Relaxed structures from a DFT study of an ordered monolayer of the thiol C6H5F9S (R-SH → RS* + ½ H2, R = 1H,1H,2H,2H-perfluorohexyl) on bare Cu(100)

They can include metastable forms, forms that only their symmetry keeps from distorting, and reference structures, such as a clean host or a free molecule. Many lattices were held, and may come from another functional. Learned potentials proposed many of the starting structures, and made any amorphous part.

A slab (6 C, 20 Cu, 9 F, 4 H and 1 S atoms), relaxed in rev-vdW-DF2 with the first 10 atoms held:
40
Lattice="-5.035 2.5175 0 -2.5175 -5.035 0 0 0 36" pbc="T T F"
Cu -3.776 -3.776 1
Cu -6.294 -1.259 1
Cu -3.776 -1.259 1
Cu -1.259 -1.259 1
Cu -3.776 1.259 1
Cu -5.035 -2.518 2.78
Cu -2.518 -2.518 2.78
Cu -5.035 0 2.78
Cu -2.518 0 2.78
Cu 0 0 2.78
Cu -3.771 -3.778 4.613
Cu -1.262 -1.268 4.583
Cu -6.306 -1.244 4.639
Cu -3.77 -1.239 4.63
Cu -3.773 1.241 4.624
Cu -7.511 -2.509 6.413
Cu -5.041 -2.511 6.377
Cu -2.577 -2.537 6.447
Cu -5.013 -0.032 6.473
Cu -2.518 0.038 6.456
S -1.219 -1.148 7.964
H -6.427 -2.352 9.14
H -3.867 -4.294 9.448
C -0.959 -0.278 9.589
C -4.514 2.254 9.961
H -4.154 1.23 10.153
H -1.563 -0.808 10.337
F -4.551 -1.38 10.762
F -2.093 -3.13 10.936
C -6.81 -1.937 11.202
C -5.344 -1.964 11.727
F -4.967 -3.274 11.856
F -2.6 -4.87 12.22
F -2.743 -0.82 12.704
F -5.4 0.068 12.958
C -5.076 -1.252 13.092
C -3.607 -1.316 13.617
F -3.257 -2.584 13.916
F -5.857 -1.813 14.059
F -3.52 -0.567 14.74

A slab (6 C, 20 Cu, 9 F, 4 H and 1 S atoms), relaxed in rev-vdW-DF2 with the first 10 atoms held:
40
Lattice="-5.035 2.5175 0 -2.5175 -5.035 0 0 0 36" pbc="T T F"
Cu -3.776 -3.776 1
Cu -6.294 -1.259 1
Cu -3.776 -1.259 1
Cu -1.259 -1.259 1
Cu -3.776 1.259 1
Cu -5.035 -2.518 2.78
Cu -2.518 -2.518 2.78
Cu -5.035 0 2.78
Cu -2.518 0 2.78
Cu 0 0 2.78
Cu -3.771 -3.769 4.616
Cu -6.288 -1.264 4.584
Cu -3.786 -1.272 4.633
Cu -1.243 -1.259 4.625
Cu -3.796 1.268 4.639
Cu -5.009 -2.576 6.445
Cu -2.528 -2.471 6.422
Cu -2.522 -0.003 6.378
Cu -4.993 0.016 6.464
Cu -0.051 -0.007 6.469
S -6.345 -1.199 7.929
H -1.772 -2.098 9.642
C -1.79 -3.198 9.653
H -2.824 -3.537 9.806
F -5.516 -3.45 10.05
H -4.836 -0.979 10.491
C -5.889 -1.182 10.748
C -6.024 -2.659 11.064
F -4.838 2.023 11.207
H -6.116 -0.626 11.673
F -2.54 -0.351 11.896
F -3.94 -2.843 12.177
C -5.281 -3.061 12.383
C -2.948 0.508 12.879
F -4.271 0.285 13.139
F -5.698 -2.235 13.393
F -0.851 0.355 14.063
C -2.175 0.129 14.187
F -2.368 -1.19 14.425
F -2.645 0.831 15.239

A slab (6 C, 20 Cu, 9 F, 4 H and 1 S atoms), relaxed in rev-vdW-DF2 with the first 10 atoms held:
40
Lattice="-5.035 2.5175 0 -2.5175 -5.035 0 0 0 36" pbc="T T F"
Cu -3.776 -3.776 1
Cu -6.294 -1.259 1
Cu -3.776 -1.259 1
Cu -1.259 -1.259 1
Cu -3.776 1.259 1
Cu -5.035 -2.518 2.78
Cu -2.518 -2.518 2.78
Cu -5.035 0 2.78
Cu -2.518 0 2.78
Cu 0 0 2.78
Cu -3.781 -3.757 4.628
Cu -3.783 -1.283 4.638
Cu -1.25 -1.271 4.636
Cu -6.289 -1.249 4.583
Cu -3.778 1.264 4.607
Cu -4.975 0.026 6.425
Cu -2.512 -0.006 6.378
Cu -0.038 -0.007 6.403
Cu -5.044 -2.551 6.471
Cu -2.537 -2.492 6.482
S -6.365 -1.35 7.981
H -3.411 1.002 9
H -0.393 0.005 9.39
C -6.913 -2.181 9.562
C -3.475 1.679 9.874
H -4.975 -3.004 10.106
F -3.096 -1.194 10.339
H -6.893 -1.418 10.351
F -5.249 0.356 10.748
C -3.995 0.869 11.046
C -3.082 -0.335 11.414
F -1.801 0.134 11.558
F -4.129 1.658 12.168
F -3.121 -2.474 12.469
C -3.447 -1.165 12.702
F -4.791 -1.095 12.926
F -1.403 -1.077 13.957
C -2.712 -0.756 14.023
F -2.83 0.566 14.265
F -3.271 -1.438 15.048

A slab (6 C, 24 Cu, 9 F, 4 H and 1 S atoms), relaxed in rev-vdW-DF2 with the first 12 atoms held:
44
Lattice="2.5175 7.5525 0 -5.035 0 0 0 0 36" pbc="T T F"
Cu -3.776 1.259 1
Cu -1.259 1.259 1
Cu -1.259 3.776 1
Cu 1.259 3.776 1
Cu -1.259 6.294 1
Cu 1.259 6.294 1
Cu -2.518 0 2.78
Cu 0 0 2.78
Cu -2.518 2.518 2.78
Cu 0 2.518 2.78
Cu -2.517 5.035 2.78
Cu 0 5.035 2.78
Cu -3.776 1.267 4.609
Cu -3.773 3.779 4.598
Cu -1.262 3.778 4.644
Cu 1.26 6.279 4.618
Cu -1.258 1.279 4.656
Cu -1.26 6.272 4.659
Cu -0.003 0.005 6.415
Cu -0.002 7.546 6.413
Cu -2.486 2.455 6.48
Cu -0.022 2.467 6.46
Cu -2.486 5.097 6.488
Cu -0.026 5.082 6.481
S -3.78 3.744 7.873
C 1.075 3.442 9.698
H 0.586 2.462 9.773
H -0.549 4.903 9.759
F 1.744 6.286 9.834
H -2.945 3.353 10.11
C 0.249 4.512 10.414
F -0.699 7.209 10.848
C 1.105 5.668 10.89
F -0.962 1.143 11.084
H -0.232 4.074 11.306
F -2.936 5.196 11.736
C 0.3 6.754 11.67
C -1.419 0.444 12.172
F -3.288 1.952 12.388
F -0.269 6.149 12.762
F -0.356 0.033 12.919
C -2.213 1.466 13.052
F -1.388 2.505 13.337
F -2.623 0.912 14.208

A slab (6 C, 24 Cu, 9 F, 4 H and 1 S atoms), relaxed in rev-vdW-DF2 with the first 12 atoms held:
44
Lattice="5.035 0 0 0 7.5525 0 0 0 36" pbc="T T F"
Cu 1.259 1.259 1
Cu 3.776 1.259 1
Cu 1.259 3.776 1
Cu 3.776 3.776 1
Cu 1.259 6.294 1
Cu 3.776 6.294 1
Cu 0 0 2.78
Cu 2.518 0 2.78
Cu 0 2.518 2.78
Cu 2.518 2.518 2.78
Cu 0 5.035 2.78
Cu 2.518 5.035 2.78
Cu 1.26 1.237 4.635
Cu 3.779 1.255 4.616
Cu 1.259 3.8 4.645
Cu 3.777 3.784 4.625
Cu 1.258 6.289 4.644
Cu 3.781 6.287 4.597
Cu 0.005 2.516 6.414
Cu 2.512 2.517 6.416
Cu 0.03 0.055 6.456
Cu 2.5 0.054 6.452
Cu 0.035 4.967 6.5
Cu 2.493 4.975 6.485
S 3.754 6.298 7.885
F 0.727 0.907 9.379
C 3.406 6.289 9.716
H 2.501 6.895 9.84
H 3.186 5.244 9.973
F 3.716 1.44 10.052
C 4.846 0.733 10.399
H 0.428 6.24 10.435
F 1.606 3.169 10.548
C 4.535 6.806 10.602
F 4.595 3.62 11.279
C 0.72 2.945 11.559
C 0.414 1.414 11.667
H 4.241 6.652 11.655
F 1.579 0.756 11.979
F 1.633 4.896 12.553
F 4.577 1.246 12.714
C 1.303 3.609 12.852
F 2.411 2.98 13.288
F 0.388 3.628 13.844

A slab (6 C, 24 Cu, 9 F, 4 H and 1 S atoms), relaxed in rev-vdW-DF2 with the first 12 atoms held:
44
Lattice="-5.035 5.035 0 -2.5175 -5.035 0 0 0 36" pbc="T T F"
Cu -3.776 -1.259 1
Cu -1.259 -1.259 1
Cu -6.294 1.259 1
Cu -3.776 1.259 1
Cu -1.259 1.259 1
Cu -3.776 3.776 1
Cu -2.518 -2.517 2.78
Cu -5.035 0 2.78
Cu -2.518 0 2.78
Cu 0 0 2.78
Cu -5.035 2.518 2.78
Cu -2.518 2.518 2.78
Cu -3.766 -3.785 4.646
Cu -3.759 -1.26 4.607
Cu -1.256 -1.252 4.6
Cu -6.303 1.264 4.635
Cu -3.776 1.256 4.639
Cu -3.797 3.779 4.616
Cu -5.047 -2.495 6.389
Cu -2.575 -2.522 6.448
Cu -5.022 -0.036 6.39
Cu -7.489 0.028 6.473
Cu -2.561 0.076 6.498
Cu -4.997 2.437 6.484
S -1.264 -1.286 7.88
C -1.469 -1.586 9.701
H -4.711 2.202 9.676
H -2.306 -2.293 9.78
F -6.371 -0.283 9.881
H -1.772 -0.63 10.15
C -5.26 2.864 10.367
F -4.933 -2.508 10.754
C -4.325 3.931 10.892
F -3.939 -0.058 11.189
H -5.567 2.258 11.235
C -5.606 -1.696 11.636
F -5 4.752 11.779
C -4.582 -0.678 12.225
F -2.859 -2.335 12.553
F -3.544 2.565 12.673
F -5.237 0.266 12.963
C -3.485 -1.295 13.158
F -2.567 -0.341 13.432
F -4.02 -1.726 14.317

A slab (6 C, 28 Cu, 9 F, 4 H and 1 S atoms), relaxed in rev-vdW-DF2 with the first 14 atoms held:
48
Lattice="-7.5525 2.5175 0 -2.5175 -5.035 0 0 0 36" pbc="T T F"
Cu -3.776 -3.776 1
Cu -8.811 -1.259 1
Cu -6.294 -1.259 1
Cu -3.776 -1.259 1
Cu -1.259 -1.259 1
Cu -6.294 1.259 1
Cu -3.776 1.259 1
Cu -7.553 -2.517 2.78
Cu -5.035 -2.518 2.78
Cu -2.518 -2.518 2.78
Cu -7.553 0 2.78
Cu -5.035 0 2.78
Cu -2.518 0 2.78
Cu 0 0 2.78
Cu -6.283 -3.773 4.617
Cu -3.77 -3.771 4.608
Cu -8.83 -1.259 4.638
Cu -6.279 -1.274 4.623
Cu -6.312 1.276 4.626
Cu -3.764 -1.257 4.664
Cu -1.266 -1.264 4.658
Cu -7.551 -2.521 6.41
Cu -7.518 -0.046 6.423
Cu -5.068 0.04 6.414
Cu -2.447 -2.485 6.497
Cu -5.071 -2.438 6.492
Cu -2.58 -0.001 6.46
Cu -7.516 2.43 6.512
S -3.807 -3.802 7.898
H -6.259 -3.518 9.286
C -4.204 -4.124 9.686
F -4.741 -1.26 9.714
H -1.746 -0.183 9.764
F -7.582 -1.526 9.905
C -5.532 -3.501 10.115
H -3.354 -3.771 10.286
F -6.516 0.85 10.274
C -5.381 -2.085 10.628
H -3.446 0.946 10.942
C -6.745 -1.416 10.985
F -1.535 -2.196 11.39
C -6.694 0.088 11.395
F -4.596 -2.082 11.769
F -7.297 -2.12 12.027
C -7.978 0.613 12.117
F -0.338 -0.558 12.24
F -5.646 0.299 12.246
F -8.109 0.083 13.346

A slab (6 C, 28 Cu, 9 F, 4 H and 1 S atoms), relaxed in rev-vdW-DF2 with the first 14 atoms held:
48
Lattice="-7.5525 2.5175 0 -2.5175 -5.035 0 0 0 36" pbc="T T F"
Cu -3.776 -3.776 1
Cu -8.811 -1.259 1
Cu -6.294 -1.259 1
Cu -3.776 -1.259 1
Cu -1.259 -1.259 1
Cu -6.294 1.259 1
Cu -3.776 1.259 1
Cu -7.553 -2.517 2.78
Cu -5.035 -2.518 2.78
Cu -2.518 -2.518 2.78
Cu -7.553 0 2.78
Cu -5.035 0 2.78
Cu -2.518 0 2.78
Cu 0 0 2.78
Cu -3.792 -3.777 4.627
Cu -8.796 -1.273 4.622
Cu -1.275 -1.241 4.623
Cu -6.278 1.26 4.631
Cu -3.777 1.257 4.611
Cu -6.283 -1.254 4.661
Cu -3.787 -1.263 4.666
Cu -2.515 -5.031 6.414
Cu -2.485 -2.562 6.422
Cu -7.592 0.047 6.416
Cu -4.968 -2.506 6.483
Cu -7.591 -2.423 6.502
Cu -2.475 -0.09 6.508
Cu -5.105 -0.021 6.486
S -6.298 -3.772 7.881
F -6.532 0.489 9.53
C -6.226 -3.691 9.734
H -7.777 -2.156 9.697
H -5.297 -3.152 9.969
H -3.612 0.309 10.089
F -1.676 -1.547 10.279
C -7.424 -2.97 10.352
F -2.558 -4.592 10.565
C -6.063 1.136 10.661
H -7.122 -2.514 11.309
C -7.276 1.861 11.32
C -1.026 -1.504 11.479
F -5.647 0.141 11.533
F -8.259 -0.261 11.852
F -3.22 -1.586 12.392
F -2.219 0.373 12.401
C -2.029 -0.961 12.55
F -6.887 2.287 12.566
F -1.584 -1.202 13.798

A slab (6 C, 28 Cu, 9 F, 4 H and 1 S atoms), relaxed in rev-vdW-DF2 with the first 14 atoms held:
48
Lattice="-7.5525 2.5175 0 -2.5175 -5.035 0 0 0 36" pbc="T T F"
Cu -3.776 -3.776 1
Cu -8.811 -1.259 1
Cu -6.294 -1.259 1
Cu -3.776 -1.259 1
Cu -1.259 -1.259 1
Cu -6.294 1.259 1
Cu -3.776 1.259 1
Cu -7.553 -2.517 2.78
Cu -5.035 -2.518 2.78
Cu -2.518 -2.518 2.78
Cu -7.553 0 2.78
Cu -5.035 0 2.78
Cu -2.518 0 2.78
Cu 0 0 2.78
Cu -6.285 -1.254 4.615
Cu -3.769 -1.253 4.61
Cu -1.279 -1.261 4.643
Cu -8.831 -1.241 4.631
Cu -6.279 1.239 4.627
Cu -6.281 -3.779 4.662
Cu -3.778 -3.782 4.65
Cu -7.579 -2.487 6.399
Cu -5.081 -2.518 6.436
Cu -7.56 -0.005 6.411
Cu -7.519 2.471 6.426
Cu -2.498 -2.594 6.523
Cu -2.451 0.028 6.49
Cu -5.066 0.074 6.512
S -3.862 -1.304 7.959
H -6.474 -1.972 8.777
F -8.694 -2.634 9.697
C -4.504 -1.77 9.652
C -6.012 -1.553 9.692
H -6.256 -0.479 9.718
H -4.236 -2.827 9.781
H -3.967 -1.157 10.389
F -6.436 -3.605 10.829
F -8.504 -0.703 10.784
F -1.052 -0.234 10.813
C -6.677 -2.237 10.869
C -8.23 -2.047 10.851
C -9.039 -2.64 12.045
C -0.514 0.141 12.001
F -6.181 -1.783 12.069
F -6.341 1.04 12.064
F -3.298 -3.583 12.2
F -1.105 -0.573 12.981
F -8.584 -2.115 13.217
